First-principles data

Q: What does r²SCAN+rVV10 give for a surface O atom (bonded to Zn, and to Si of the adsorbate; accepting an H bond from O; 0.6 Å above the adsorbate-free surface's top heavy atom) beside reacted trisilylamine (split into H8NSi3 (on O and Zn) and H (on Zn)) on hydroxylated (0001) slab of wurtzite ZnO (bridging OH: 5.6 nm⁻²) (θ = 0.92 nm⁻²) (remark: the slab has an unscreened polarization field; other products may be lower)?
A: The length of the O–Zn bond is 1.95 Å, the surface–adsorbate O–Si bond length is 1.60 Å and the H-bond distance as acceptor, measured to the H on the donor O is 1.56 Å.